Calculated properties

Within r2SCAN, TmFe4B (P6/mmm, #191) (remark: 4f levels left out) is found to have a calculated E$_{g}$ of 0.00 eV.
Within r2SCAN, LiAg26F27 (Fm-3m) is found to have a density of 6.99 g/cm3, a signed distance to the hull of all other phases (positive above) of 25 meV atom⁻¹ and a cohesion energy of 3.04 eV/atom.
Within r2SCAN+rVV10, ZnBeSe$_{2}$ (zinc beryllium selenide) (I-42d) is found to have a hole effective mass in the lightest direction of 0.63 m0, a hole effective mass in the heaviest direction of 0.64 m0, an energy separation between the VBM and the opposite-spin valence band edge of 0.00 eV and a vertical energy spacing from the valence band edge to the next band below of 0.03 eV.
Within r2SCAN, the Y-Pt-Al compound Y$_{6}$Pt$_{2}$Al (Immm) is found to have a K$_{0}$ of 66 GPa.
Within r2SCAN, TlAg16B15Se32 (I-4) is found to have a density of 6.11 g/cm3, a signed distance to the hull of all other phases (positive above) of 67 meV atom⁻¹ and a cohesion energy of 3.59 eV/atom.
Within HSE06, zincblende AlAs (F-43m) is found to have a calculated minimum direct energy gap of 2.85 eV, a density of 3.69 g/cm3 and a signed distance to the hull of all other phases (positive above) of -615 meV atom⁻¹. Experiment gives it a smallest direct gap of 3.02 eV (300 K) and a density of 3.7 g/cm³ (zincblende, 298 K).
Within rev-vdW-DF2, AlS (aluminum sulfide) (R3m) is found to have a V/N of 21.8 A^3/atom.
Within r2SCAN, the (010) surface of HfGaGe (hafnium gallium germanide) (Cmcm) (remark: on (010), next to Ge and Hf) is found to have an energy of dissociatively adsorbed H$_{2}$ with adjacent fragments, using the r²SCAN functional of 0.60 eV.
The (10-11) surface of Pr-Pt compound PrPt$_{5}$ (P6/mmm) was studied in r2SCAN, where its γ$_{surf}$ equals 1.84 J m⁻².
Within r2SCAN, NiIrSi$_{2}$ (nickel iridium silicide) (Pmc2$_{1}$) is found to have a modulus of rigidity of 92 GPa and a Young's modulus E of 239 GPa.
Within r2SCAN+rVV10, Pb$_{5}$ZrTi$_{4}$O$_{15}$ (lead zirconium titanium oxide) (Cmm2) is found to have a magnetic moment of 0.00 Bohr magnetons per atom.
Ag2HgGeS4 (Pc) was studied in the study of doping limits (r2SCAN, against HSE06's band edges), where its n-type dopability limit below the conduction-band minimum (CBM) equals 0.25 eV, its p-type dopability limit above the valence band edge equals 0.36 eV and its max(n-type doping limit below CBM, p-type doping limit above VBM) equals 0.36 eV.
Sm3TaO7 (C2221) was studied in r2SCAN, where its ΔE$_{f}$ equals -3.65 eV/atom.
The (102) surface of Cu$_{2}$InBSe$_{4}$ (I-4) was studied in r2SCAN+rVV10, where its γ$_{surf}$ equals 0.53 J m⁻².
delta-SrSiO$_{3}$ was studied in r2SCAN+rVV10, where its density equals 3.90 g/cm3, its signed distance to the hull of all other phases (positive above) equals 11 meV atom⁻¹ and its cohesion energy equals 6.36 eV/atom. In experiments on SrSiO3 (hexagonal SrSiO3), the density is 3.65 g/cm³ (single crystal).
The (110) surface of TiW$_{3}$B$_{4}$ (titanium tungsten boride) (Pmm2) was studied in r2SCAN, where its γ$_{surf}$ equals 2.82 J m⁻².